First-principles data

formula & case & functional & remark & result \\
\hline
regular Si-O bond near the interface of monoclinic HfO$_2$(001) on amorphous SiO$_2$ & 0.6 Å into the amorphous SiO2 from interface 1, total charge 0, reaction: Si-O + a free H atom → Si• + H-O & r2SCAN+rVV10 & one path at one site in one model; the bonds that change differ from those named; not checked against measurements & E$_{init}$ relative to the isolated neutral site and a free H atom -0.14 eV; saddle-point energy relative to the neutral site and a free H atom 0.33 eV; energy of the final state relative to the neutral site alone and an isolated H atom -0.11 eV \\
single molybdenum adatom at the B-type step edge, with its triangular microfacet, on osmium (0001) & - & DFT (PBEsol) & - & energy change for attachment to the step from the lower terrace, relative to the terrace site -0.776 eV \\
4H-SiC(11$\bar{2}$0), clean before adsorbing 3.7 H nm⁻² & reaction 1/2 H2(g) → H(surface), 1.07 nm² supercell & HSE06//r2SCAN+rVV10 & r2SCAN+rVV10 missed its lab check on metals & cumulative average reaction energy up to this coverage, starting from zero -1.28 eV; average reaction energy from 1.9 per nm² to this coverage -1.29 eV \\
hydroxylated m-HfO$_2$($\bar{1}$11) surface (OH coverage: 2.3 nm⁻² terminal, 2.3 nm⁻² bridging) & band of the Hf-O stretch of O bonded to Hf and Mo (mixed with the skeletal bend at Mo bonded to four F and three O; symmetric Mo-F stretch of F bonded to Hf and Mo; one mode per cell) at the reacting site after the step O-MoF5* + H2O → O-MoF4(OH)* + HF (earlier: MoF6 binds at O-H and loses F as HF), 1.3 nm² surface cell & DFT (PBEsol) & not checked against measurements; other bonds also changed, which the equation doesn't show; the product may have lower forms; less sure, as it couples to atoms that were held; rough, from few k-points & IR intensity per cell summed over both in-plane directions 170 km/mol \\
sinoite (Si$_2$N$_2$O) & complex of F on the O site and an O antisite on the N site (FO–ON), charge +1, spin 1/2, about C1 symmetry, nucleus: O with 2 Si at 1.60 to 1.64 Å, 3.51 Å from the atom with the most spin & r2SCAN on HSE06 geometries & this charge is never the stable one; in a test radical the isotropic part was over 25% off the all-electron value & isotropic ¹⁷O hyperfine constant A$_{iso}$ -3.21 MHz; A$_{dip}$(¹⁷O) (A∥ = A$_{iso}$ + 2A_dip) -1.87 MHz \\
Ge & complex of S on a lattice site and interstitial F (S$_{\mathrm{Ge}}$–F$_{\mathrm{i}}$), at the measured lattice, charge -1, atom: F with 2 Ge at 1.85 to 2.39 Å, part of the defect & r2SCAN meta-GGA & - & ground-state Bader charge of F -0.77 e \\
a-InGaZnO (In:Ga:Zn = 10:1:1) & Zn atom (bonded to 5 O; 3.86 Å from the defect) at an O vacancy holding one H (charge +1; as H on metal; the missing O was bonded to 3 In and 1 Ga; nearest metals Ga at 1.9 Å, In at 2.3 Å, In at 2.5 Å, In at 2.8 Å and In at 3.5 Å) & r2SCAN meta-GGA & such values missed their lab check; a learned potential made the glass & ⁶⁷Zn C_Q 15.7 MHz; quadrupolar asymmetry parameter η$_Q$ 0.21 \\
bilayer with SnS$_2$ below and HfSSe above, AbC AcB stacking, HfSSe layered S-Hf-Se from the bottom & site order bottom to top, uppercase = anion, coherently strained layers & rev-vdW-DF2 & not checked against measurements & E$_v$ vs. top-surface vacuum level -5.919 eV; CBM energy referenced to the top-surface vacuum level -5.463 eV \\